At the r²SCAN+D3(BJ) level, orthorhombic silicon phosphide [Cmc21] shows an energy of formation of -0.17 eV per atom. When SiP (Cmc21) is measured, the formation enthalpy is -15 kcal/mol.
At the r²SCAN level, CuRh8 [I4/mmm] shows an energy of formation of 0.06 eV per atom.
According to DFT-LDA, TiCl2 [Fmm2] (-0.5% biaxial strain in the (010) plane) has an energy relative to the unstrained cell of 0.662 meV/atom and a mean in-plane stress, positive in tension of -0.975 GPa.
According to r²SCAN, GaMn3Sc2 [R-3m] (at a pressure of 5 GPa) has a density of states within about 0.2 eV of the Fermi level of 0.723 states/eV per atom.
At the LAK level, InRhFeHf [F-43m] shows a density of states within about 0.4 eV of the Fermi level of 0.335 states/eV per atom.
According to GGA-PBEsol, Be4CdSSe4 [R3m] has an energy of formation of -0.71 eV per atom.
According to r²SCAN, In4NSb3 [P3m1] has a density of 5.803 g/cm³, a mean distance to the nearest neighbour of 2.585 Å, a lattice constant a of 4.371 Å, a lattice constant c of 14.51 Å and a mean distance from the Sb site to its 4 nearest neighbours of 2.787 Å.
According to GGA-PBEsol, SrAu3Sn [P4/nmm] has an energy of formation of -0.48 eV per atom.
According to TASK, COS [R3m] has a calculated smallest direct gap of 6.141 eV.
According to GGA-PBEsol, ordered Ba0.5Sr0.5PtGe3 [Amm2] (remark: doubtful) has a density of states within about 0.2 eV of the Fermi level of 0.319 states/eV per atom.
At the HSE level, PuRu3C [Pm-3m] shows a net moment of 0.80 μB per atom.
According to r²SCAN, ordered In0.25Ga0.75P0.5As0.5 [R3m] (at a pressure of 8 GPa) has a volume of 20.9 Å³ per atom.